First-principles data

Within r2SCAN, Ni12PrB6 (Cmc21, No. 36) is found to have a cell volume per atom of 10.1 Å3/atom. Within r2SCAN+rVV10, ordered Sn0.5Ge0.5Se2 (P-42c, No. 112) is found to have a cell volume per atom of 28.5 Å3/atom. Within r2SCAN, Fe2Yb2LiN3 (C2/c, No. 15) is found to have a cell volume per atom of 12.8 Å3/atom. Mn2CrSi (Fm-3m) was studied in r2SCAN, where its cell volume per atom equals 13.5 Å3/atom. MnCeON (Pmc21, No. 26) was studied in r2SCAN, where its cell volume per atom equals 14.5 Å3/atom. TlLiP2O7 (P21, No. 4) was studied in r2SCAN, where its cell volume per atom equals 13.1 Å3/atom. Within r2SCAN, NiMgCaGe2 (I-4m2, No. 119) is found to have a cell volume per atom of 18.5 Å3/atom. Fe2La3P2N3 (I4/mmm, No. 139) was studied in r2SCAN, where its cell volume per atom equals 15.4 Å3/atom.